Relaxed structures from a DFT study of the As vacancy at the As core of the perfect 60° dislocation in GaAs (F-43m)

They can include metastable forms and reference structures, such as a clean host or a free molecule. Learned potentials proposed many of the starting structures, and made any amorphous part.

The defect in the dipole's cell (As287Ga288, charge -1), relaxed in r2SCAN:
575
Lattice="18.9511 -19.7375 -0.8986 22.6495 19.7375 0.508 0 0 16.0337" pbc="T T T"
As 24.829 -0.44 -0.213
As 23.016 -3.722 0.031
Ga 18.325 -2.881 0.02
Ga 25.32 -2.879 0.03
As 16.08 -3.734 0.111
As 20.662 -16.879 0.206
Ga 23.06 -16.078 0.228
As 23.209 -13.6 0.248
Ga 20.933 -9.466 0.231
As 20.874 -7.003 0.175
As 27.955 -6.935 0.22
Ga 16.253 -6.177 0.232
Ga 23.182 -6.188 0.157
As 30.33 -3.441 0.195
Ga 16.136 -16.034 0.258
As 16.282 -13.578 0.319
Ga 25.583 -12.829 0.282
Ga 18.59 -12.746 0.264
As 18.626 -10.288 0.268
As 25.619 -10.321 0.251
Ga 27.954 -9.458 0.287
Ga 30.294 -5.999 0.28
Ga 14.064 -9.458 0.382
As 13.995 -7.034 0.393
Ga 11.6 -3.008 0.409
As 11.033 -0.641 0.387
As 11.778 -10.264 0.5
Ga 32.868 -2.736 0.49
Ga 9.455 -6.351 0.594
As 40.413 -0.442 0.647
As 7.15 -7.055 0.692
As 9.43 -3.977 0.702
As 33.501 -0.314 0.729
Ga 35.914 0.453 0.682
Ga 5.067 -2.921 0.847
As 36.469 2.878 0.825
Ga 34.447 7.065 0.949
As 5.534 -0.521 1.016
Ga 1.192 0.425 1.035
Ga 32.147 3.978 0.998
As 32.137 6.367 1.048
As 29.911 3.113 1.137
Ga 29.811 10.283 1.139
Ga 27.567 7.075 1.229
As 27.521 9.491 1.241
Ga 8.004 -0.449 1.306
As 8.861 2.358 1.255
Ga 11.307 3.347 1.341
As 11.321 5.94 1.29
As 25.32 6.184 1.349
As 13.654 9.428 1.29
Ga 22.966 10.27 1.341
Ga 25.299 13.56 1.314
Ga 25.453 3.74 1.413
As 18.416 6.151 1.418
Ga 13.648 6.899 1.351
Ga 20.718 6.979 1.406
As 20.665 9.437 1.374
Ga 15.996 10.265 1.355
As 23 12.72 1.363
As 16.052 12.755 1.354
Ga 18.411 13.555 1.39
As 18.601 16.021 1.446
As 25.421 15.998 1.383
Ga 20.976 16.86 1.448
As 16.275 2.839 1.49
As 23.22 2.856 1.513
Ga 18.571 3.686 1.508
As 14.411 -0.49 1.673
Ga 16.662 0.385 1.71
Ga 23.625 0.416 1.747
As 21.371 -0.447 1.774
As 28.279 -0.359 1.782
As 19.516 -3.719 2.044
Ga 21.794 -2.891 2.004
As 26.603 -3.665 2.077
Ga 14.898 -2.892 2.094
Ga 28.946 -2.775 2.129
Ga 30.273 0.908 2.066
As 17.213 -16.885 2.249
Ga 19.559 -16.038 2.219
Ga 22.058 -12.758 2.244
As 22.101 -10.288 2.236
Ga 24.434 -9.482 2.238
As 17.415 -7.007 2.231
As 24.393 -6.999 2.175
Ga 19.696 -6.176 2.17
Ga 26.715 -6.148 2.199
As 19.722 -13.575 2.259
Ga 15.188 -12.719 2.337
As 29.122 -10.328 2.31
Ga 17.485 -9.455 2.275
As 31.472 -6.889 2.315
As 15.198 -10.283 2.367
Ga 12.845 -6.214 2.409
As 12.709 -3.799 2.418
Ga 10.63 -9.479 2.527
Ga 33.848 -6.119 2.454
As 34.004 -3.634 2.501
Ga 8.338 -2.673 2.532
As 10.589 -7.076 2.581
Ga 36.441 -2.857 2.56
Ga 6.065 -6.184 2.708
As 36.965 -0.427 2.675
Ga 39.353 0.42 2.664
As 6.148 -3.776 2.797
Ga 32.576 0.738 2.777
Ga 35.471 3.803 2.85
As 35.543 6.227 2.93
As 2.247 -0.438 3.03
As 33.181 3.094 2.971
Ga 4.662 0.327 3.123
As 5.245 2.78 3.117
Ga 7.725 3.491 3.11
Ga 31.002 7.13 3.075
As 30.964 9.531 3.126
Ga 28.768 3.91 3.159
As 7.795 6.025 3.189
As 28.725 6.317 3.217
Ga 10.153 6.877 3.248
As 24.114 9.454 3.338
Ga 12.489 10.317 3.269
Ga 26.394 10.311 3.26
As 26.417 12.74 3.298
As 12.737 2.769 3.391
As 26.607 2.914 3.424
As 14.909 6.147 3.378
As 21.891 6.159 3.416
Ga 17.229 6.98 3.409
Ga 24.169 7.008 3.358
As 17.187 9.455 3.368
Ga 19.512 10.269 3.378
As 19.562 12.732 3.392
Ga 21.889 13.561 3.381
As 22.068 16.016 3.443
Ga 24.402 16.876 3.42
As 19.78 2.857 3.54
Ga 15.045 3.667 3.455
Ga 22.051 3.703 3.503
As 11.021 -0.64 3.673
Ga 13.21 0.332 3.654
Ga 20.168 0.408 3.738
Ga 27.048 0.497 3.733
As 17.908 -0.442 3.756
As 24.829 -0.437 3.795
As 23.017 -3.72 4.037
Ga 18.331 -2.878 4.027
Ga 25.321 -2.877 4.037
As 16.089 -3.74 4.099
As 20.674 -16.88 4.21
Ga 23.074 -16.062 4.203
As 23.209 -13.588 4.246
Ga 20.936 -9.465 4.236
As 20.876 -7.002 4.18
As 27.957 -6.93 4.229
Ga 16.259 -6.182 4.233
Ga 23.184 -6.187 4.163
As 30.331 -3.437 4.204
Ga 16.136 -16.032 4.265
As 16.284 -13.576 4.325
Ga 25.578 -12.812 4.268
Ga 18.592 -12.745 4.269
As 18.628 -10.287 4.273
As 25.62 -10.31 4.251
Ga 27.956 -9.452 4.295
Ga 30.296 -5.995 4.289
Ga 14.066 -9.457 4.383
As 13.998 -7.033 4.385
Ga 11.563 -2.89 4.426
As 11.78 -10.262 4.499
Ga 9.405 -6.179 4.54
As 9.331 -3.745 4.531
Ga 32.869 -2.735 4.5
As 7.145 -7.015 4.698
As 40.418 -0.439 4.662
As 33.5 -0.313 4.738
Ga 35.913 0.453 4.691
Ga 5.123 -2.831 4.808
As 36.469 2.877 4.834
As 5.945 -0.552 4.961
Ga 1.201 0.419 5.043
Ga 32.146 3.98 5.006
Ga 34.447 7.066 4.955
As 29.91 3.116 5.145
As 32.137 6.369 5.054
As 9.055 2.877 5.193
Ga 27.571 7.09 5.239
As 27.53 9.51 5.248
Ga 29.82 10.314 5.15
Ga 9.734 0.553 5.254
Ga 11.487 3.631 5.332
As 11.384 6.117 5.296
As 13.681 9.484 5.299
Ga 25.321 13.578 5.321
Ga 25.456 3.747 5.423
As 18.421 6.159 5.43
As 25.325 6.192 5.358
Ga 13.711 6.981 5.361
Ga 20.723 6.986 5.417
As 20.671 9.445 5.383
Ga 16.02 10.295 5.365
Ga 22.974 10.279 5.35
As 23.018 12.73 5.373
As 16.065 12.777 5.365
Ga 18.423 13.567 5.401
As 25.48 16.014 5.394
As 16.286 2.849 5.508
As 23.223 2.86 5.523
Ga 18.581 3.695 5.523
As 18.609 16.029 5.459
Ga 20.984 16.865 5.462
As 14.49 -0.508 5.66
Ga 16.718 0.403 5.729
As 21.374 -0.446 5.784
As 28.278 -0.357 5.79
Ga 23.627 0.419 5.757
As 19.52 -3.722 6.049
Ga 21.798 -2.891 6.013
As 26.603 -3.663 6.086
Ga 14.915 -2.921 6.082
Ga 28.946 -2.773 6.138
Ga 30.271 0.911 6.074
Ga 19.561 -16.034 6.214
Ga 22.059 -12.755 6.248
As 22.102 -10.286 6.243
Ga 24.434 -9.479 6.244
As 17.418 -7.01 6.235
As 24.393 -6.997 6.183
Ga 19.7 -6.178 6.177
Ga 26.716 -6.146 6.209
As 17.214 -16.882 6.255
As 19.723 -13.572 6.265
Ga 15.189 -12.718 6.341
As 29.125 -10.307 6.328
Ga 17.488 -9.457 6.281
As 31.474 -6.881 6.327
As 15.2 -10.282 6.37
Ga 12.84 -6.218 6.389
As 12.706 -3.798 6.373
Ga 10.617 -9.439 6.495
As 10.56 -7.021 6.514
Ga 33.85 -6.115 6.466
As 34.005 -3.63 6.512
Ga 36.441 -2.855 6.57
Ga 6.069 -6.179 6.735
Ga 8.439 -3.05 6.688
As 36.964 -0.424 6.685
Ga 39.35 0.422 6.671
As 6.134 -3.753 6.804
Ga 32.574 0.74 6.785
Ga 4.78 0.335 6.903
Ga 35.472 3.803 6.857
As 35.545 6.227 6.933
As 2.328 -0.436 7.009
As 33.181 3.094 6.977
As 5.275 2.803 7.082
Ga 31.004 7.134 7.08
As 30.964 9.536 7.13
As 9.114 -0.703 7.181
Ga 7.717 3.589 7.179
Ga 28.769 3.913 7.167
As 7.792 6.091 7.187
As 28.727 6.321 7.224
Ga 10.158 6.909 7.282
As 24.118 9.459 7.347
Ga 12.494 10.327 7.285
Ga 26.399 10.315 7.271
As 26.423 12.747 7.314
As 12.706 2.731 7.371
As 26.607 2.915 7.433
As 14.902 6.133 7.389
As 21.894 6.161 7.426
Ga 17.224 6.973 7.423
Ga 24.171 7.011 7.367
As 17.187 9.451 7.378
Ga 19.514 10.269 7.389
As 19.569 12.734 7.401
Ga 21.899 13.566 7.389
Ga 24.433 16.885 7.411
Ga 13.158 0.244 7.533
Ga 15.024 3.642 7.475
Ga 22.054 3.705 7.513
As 22.091 16.021 7.45
As 19.784 2.857 7.552
Ga 27.048 0.498 7.743
As 17.921 -0.444 7.775
As 24.83 -0.438 7.805
Ga 20.178 0.408 7.754
As 23.019 -3.724 8.048
Ga 18.332 -2.885 8.03
Ga 25.321 -2.877 8.047
As 16.088 -3.748 8.105
As 20.679 -16.875 8.204
Ga 23.077 -16.069 8.187
As 23.212 -13.591 8.247
Ga 20.938 -9.467 8.246
As 20.876 -7.004 8.19
As 27.956 -6.925 8.241
Ga 16.258 -6.189 8.236
Ga 23.186 -6.193 8.175
As 30.33 -3.436 8.214
Ga 16.138 -16.029 8.27
As 16.284 -13.574 8.331
Ga 25.573 -12.792 8.285
Ga 18.594 -12.745 8.276
As 18.629 -10.288 8.281
As 25.617 -10.297 8.265
Ga 27.956 -9.444 8.313
Ga 30.295 -5.993 8.301
Ga 14.063 -9.457 8.382
As 13.992 -7.033 8.376
Ga 11.654 -3.042 8.446
As 11.77 -10.246 8.475
Ga 32.866 -2.734 8.509
As 11.17 -0.675 8.511
Ga 9.461 -6.339 8.591
As 7.155 -7.042 8.711
As 9.447 -3.953 8.672
As 40.441 -0.439 8.653
As 33.498 -0.312 8.746
Ga 35.909 0.456 8.698
As 36.47 2.88 8.841
Ga 5.177 -2.864 8.854
Ga 34.443 7.079 8.946
As 5.716 -0.441 9.032
Ga 1.234 0.424 9.01
Ga 32.147 3.979 9.012
Ga 8.123 0.381 9.116
As 32.137 6.369 9.059
As 8.856 2.762 9.214
As 29.912 3.113 9.151
Ga 27.569 7.08 9.248
Ga 29.815 10.292 9.16
Ga 11.391 3.459 9.336
As 11.332 6.007 9.302
As 13.662 9.448 9.309
As 27.525 9.498 9.259
Ga 25.329 13.59 9.335
Ga 25.454 3.743 9.432
As 18.419 6.153 9.44
As 25.322 6.188 9.367
Ga 13.666 6.927 9.368
Ga 20.722 6.984 9.426
As 20.673 9.445 9.393
Ga 16.005 10.275 9.373
Ga 22.977 10.283 9.359
As 23.024 12.738 9.384
As 16.059 12.764 9.373
Ga 18.419 13.561 9.407
As 25.499 16.039 9.407
As 16.276 2.835 9.519
As 23.221 2.857 9.533
Ga 18.573 3.687 9.532
As 18.612 16.025 9.464
Ga 20.99 16.865 9.461
As 14.463 -0.534 9.632
Ga 16.693 0.386 9.734
As 21.376 -0.449 9.797
As 28.278 -0.359 9.8
Ga 23.628 0.417 9.768
Ga 21.795 -2.894 10.021
As 19.517 -3.724 10.058
As 26.602 -3.665 10.097
Ga 14.932 -2.93 10.102
Ga 28.945 -2.775 10.149
Ga 30.273 0.908 10.085
Ga 19.566 -16.035 10.22
As 17.413 -7.012 10.243
As 24.393 -7.005 10.199
Ga 19.696 -6.18 10.185
Ga 26.714 -6.149 10.223
As 17.218 -16.881 10.258
As 19.725 -13.573 10.273
Ga 22.064 -12.763 10.258
Ga 15.187 -12.716 10.348
As 22.102 -10.292 10.253
As 29.121 -10.329 10.335
Ga 17.485 -9.459 10.289
Ga 24.436 -9.49 10.269
As 31.471 -6.891 10.334
As 15.195 -10.281 10.374
Ga 12.871 -6.271 10.422
As 12.754 -3.864 10.425
Ga 10.638 -9.511 10.52
Ga 33.846 -6.121 10.472
As 34.003 -3.634 10.517
As 10.607 -7.116 10.562
Ga 36.438 -2.856 10.572
Ga 6.071 -6.21 10.743
Ga 8.451 -3.096 10.742
As 36.968 -0.425 10.685
Ga 39.358 0.423 10.662
As 6.149 -3.782 10.84
Ga 32.576 0.74 10.795
Ga 35.471 3.811 10.861
As 35.539 6.238 10.933
As 2.263 -0.425 11.031
Ga 4.646 0.419 11.039
As 33.182 3.095 10.985
As 9.037 -0.736 11.109
As 5.222 2.846 11.119
Ga 31.002 7.121 11.089
As 30.966 9.52 11.139
Ga 7.664 3.61 11.211
Ga 28.769 3.904 11.175
As 7.773 6.098 11.211
As 28.725 6.31 11.233
Ga 10.151 6.876 11.289
Ga 12.487 10.314 11.293
Ga 26.394 10.306 11.28
As 26.42 12.739 11.323
As 12.683 2.694 11.379
As 26.607 2.91 11.441
As 14.886 6.118 11.396
As 21.89 6.157 11.435
Ga 17.212 6.963 11.429
Ga 24.167 7.006 11.376
As 17.179 9.442 11.386
As 24.114 9.454 11.356
Ga 19.507 10.263 11.396
As 19.563 12.729 11.408
Ga 21.893 13.563 11.396
Ga 24.425 16.88 11.425
Ga 13.147 0.219 11.523
Ga 14.999 3.63 11.478
Ga 22.048 3.701 11.522
As 22.084 16.02 11.456
As 19.777 2.853 11.561
As 17.907 -0.449 11.782
As 24.829 -0.44 11.815
Ga 20.166 0.405 11.76
Ga 27.048 0.494 11.752
Ga 18.335 -2.887 12.044
As 16.097 -3.751 12.126
As 23.015 -3.724 12.057
Ga 25.318 -2.879 12.056
As 20.66 -16.874 12.225
Ga 23.05 -16.053 12.237
As 20.872 -7.006 12.199
As 27.955 -6.939 12.25
Ga 23.181 -6.191 12.184
As 30.33 -3.442 12.222
Ga 16.139 -16.03 12.278
As 16.281 -13.573 12.34
As 23.205 -13.585 12.273
Ga 25.582 -12.835 12.338
Ga 18.592 -12.746 12.286
As 18.623 -10.288 12.292
As 25.619 -10.325 12.291
Ga 20.934 -9.471 12.256
Ga 27.955 -9.465 12.325
Ga 16.264 -6.192 12.252
Ga 30.293 -6.002 12.309
Ga 14.07 -9.476 12.402
As 14.009 -7.057 12.412
Ga 11.636 -3.022 12.443
As 11.782 -10.273 12.511
Ga 32.867 -2.736 12.516
As 11.109 -0.651 12.452
Ga 9.47 -6.392 12.601
As 7.154 -7.058 12.722
As 9.468 -4.018 12.684
As 40.408 -0.44 12.663
Ga 35.917 0.458 12.702
As 33.503 -0.313 12.753
As 36.47 2.885 12.846
Ga 5.155 -2.884 12.877
Ga 1.18 0.432 13.038
Ga 32.146 3.975 13.022
Ga 34.449 7.059 12.968
As 5.668 -0.464 13.052
Ga 8.084 0.294 13.093
As 32.138 6.363 13.07
As 8.83 2.695 13.207
As 29.912 3.109 13.161
Ga 29.813 10.277 13.167
Ga 11.361 3.417 13.346
As 11.32 5.977 13.313
Ga 27.567 7.072 13.255
As 13.655 9.434 13.316
As 27.522 9.489 13.266
Ga 25.321 13.579 13.345
Ga 25.453 3.739 13.439
As 18.41 6.147 13.447
As 25.32 6.182 13.375
Ga 13.651 6.909 13.376
Ga 20.714 6.978 13.433
As 20.666 9.439 13.4
Ga 15.996 10.266 13.381
Ga 22.97 10.277 13.368
As 23.015 12.731 13.39
As 16.052 12.756 13.379
Ga 18.411 13.555 13.414
As 25.482 16.027 13.416
As 16.257 2.83 13.525
As 23.221 2.854 13.539
Ga 18.559 3.681 13.538
As 18.6 16.021 13.468
Ga 20.973 16.861 13.465
As 14.436 -0.536 13.651
Ga 16.67 0.381 13.736
As 21.368 -0.449 13.804
As 28.279 -0.361 13.808
Ga 23.623 0.414 13.776
Ga 21.793 -2.893 14.032
As 19.516 -3.723 14.072
As 26.601 -3.667 14.103
Ga 14.921 -2.926 14.113
Ga 30.275 0.904 14.09
Ga 19.557 -16.035 14.242
As 24.39 -7.002 14.205
Ga 19.696 -6.179 14.197
Ga 26.713 -6.15 14.227
Ga 28.944 -2.777 14.155
As 17.211 -16.883 14.272
As 19.72 -13.574 14.286
Ga 22.057 -12.762 14.28
As 29.118 -10.354 14.344
As 22.099 -10.291 14.265
Ga 17.484 -9.456 14.303
Ga 24.433 -9.485 14.273
As 17.413 -7.008 14.262
As 31.468 -6.9 14.342
Ga 15.189 -12.721 14.363
As 15.197 -10.285 14.397
Ga 12.859 -6.254 14.429
As 12.738 -3.844 14.43
Ga 10.637 -9.507 14.543
Ga 33.843 -6.126 14.48
As 34.001 -3.638 14.525
As 10.602 -7.112 14.596
Ga 36.437 -2.858 14.582
Ga 6.061 -6.21 14.747
Ga 8.467 -3.146 14.724
As 36.963 -0.426 14.697
Ga 39.35 0.422 14.685
Ga 32.578 0.738 14.802
As 6.142 -3.792 14.853
Ga 35.473 3.804 14.875
As 2.223 -0.433 15.036
Ga 4.596 0.409 15.045
As 33.182 3.093 14.995
As 35.543 6.228 14.955
As 8.954 -0.787 15.102
As 5.216 2.813 15.14
Ga 31.002 7.119 15.098
As 30.966 9.517 15.15
Ga 28.768 3.903 15.183
As 7.788 5.983 15.249
As 28.724 6.309 15.242
Ga 7.708 3.427 15.297
Ga 10.14 6.838 15.306
Ga 12.481 10.301 15.3
Ga 26.391 10.299 15.286
As 26.413 12.729 15.33
As 12.668 2.686 15.401
As 26.606 2.91 15.449
As 14.882 6.113 15.403
As 21.889 6.154 15.441
Ga 17.207 6.96 15.437
Ga 24.166 7.003 15.382
As 17.175 9.438 15.393
As 24.11 9.449 15.363
Ga 19.503 10.259 15.404
As 19.555 12.724 15.414
Ga 21.883 13.557 15.402
Ga 24.393 16.874 15.427
Ga 14.984 3.626 15.488
Ga 22.049 3.699 15.526
As 22.06 16.014 15.459
Ga 13.117 0.215 15.554
As 19.778 2.853 15.563
As 17.896 -0.445 15.787
Ga 20.158 0.405 15.767
Ga 27.048 0.494 15.759
